Within DFT (PBEsol), CuNSr [P63/mmc] is found to have a Hill shear modulus of 50.34 GPa, a Hill-averaged Young's modulus of 128.7 GPa, an elastic stiffness coefficient c11 of 174.1 GPa, an elastic stiffness coefficient c12 of 76.86 GPa, an elastic stiffness coefficient c13 of 57.21 GPa and an elastic stiffness coefficient c33 of 146.5 GPa.
Within PET-MAD-S 1.6 (machine-learned potential), Cd2PbSe3 [P-3m1] is found to have a Hill shear modulus of 26.80 GPa, a Hill-averaged Young's modulus of 69.89 GPa, an elastic stiffness coefficient c11 of 92.34 GPa, an elastic stiffness coefficient c12 of 42.16 GPa, an elastic stiffness coefficient c13 of 43.40 GPa and an elastic stiffness coefficient c33 of 91.49 GPa.
Within DFT (PBEsol), Cs2O6S2Zn [R-3m] is found to have a Hill shear modulus of 19.84 GPa, a Hill-averaged Young's modulus of 49.33 GPa, an elastic stiffness coefficient c11 of 108.5 GPa, an elastic stiffness coefficient c12 of 52.78 GPa and an elastic stiffness coefficient c13 of 16.60 GPa.
Within DFT (PBE), rocksalt CsH is found to have a Hill shear modulus of 7.46 GPa, a Hill-averaged Young's modulus of 17.66 GPa, an elastic stiffness coefficient c11 of 21.46 GPa, an elastic stiffness coefficient c12 of 3.22 GPa and an elastic stiffness coefficient c44 of 6.52 GPa.